According to r2SCAN+SOC, AgPd2S3 (P-3m1) has a cell volume per atom of 18.4 Å^3/atom.